m-hafnium(IV) oxide, Co in an interstitial position, net spin moment: 1 μB for charge +2, 2 μB for charge +1 by HISS (remark: a lower electronic state was found; such values missed their lab check) => relaxation energy in charge state +2, from the equilibrium geometry of charge state +1 1.43 eV, mean number of phonons emitted (Huang–Rhys factor) on relaxing in charge state +2 from the charge +1 geometry 27, accepting-mode phonon energy ħΩ for charge state +2, along the +2/+1 configuration coordinate 48 meV, relaxation energy in charge state +1, from the equilibrium geometry of charge state +2 1.44 eV, mean number of phonons emitted (Huang–Rhys factor) on relaxing in charge state +1 from the charge +2 geometry 30, accepting-mode phonon energy ħΩ for charge state +1, along the +2/+1 configuration coordinate 44 meV